Simulation summary

## Zn4SeS3 [P-43m], N on Se's site, an ordered alloy
DD-RSH-CAM results
remark: a lower state may be missing; a further charge may be stable; this method missed its lab check
lowest stable charge: -1 e

## As2Se3 [C2/m], interstitial Pd
DD-RSH-CAM results
remark: a lower state may be missing; a further charge may be stable; this method missed its lab check
lowest stable charge: 0.00 e

## hafnon (HfO$_4$Si), Ar interstitial (Ar$_{\mathrm{i}}$)
r²SCAN with HSE06 band edges results
remark: the carriers may be the host's own; a lower state may be missing
lowest stable charge: -2 e

## ferroelectric LiNbO$_3$ [R3c, #161], B-on-Nb substitution (BNb)
HSE06 hybrid DFT results
lowest stable charge: -2 e

## Ge$_4$SSe$_3$ [P$\bar{1}$, #2], Mo-on-Ge substitution (MoGe), ordered alloy, Wyckoff position 2i with 1 S and 2 Se neighbors at an average distance of 2.53 Å
DD-RSH-CAM results
remark: a charge may not be stable
lowest stable charge: -2 e

## InAl3P4 [P-43m], Ba on In's site, an ordered alloy
HSE06 hybrid DFT results
remark: a further charge may be stable; not checked against measurements
lowest stable charge: -1 e

## 2H-MoSe$_2$ [P6$_3$/mmc, #194], Pt-on-Mo substitution (PtMo)
DD-RSH-CAM results
remark: a charge may not be stable
lowest stable charge: -2 e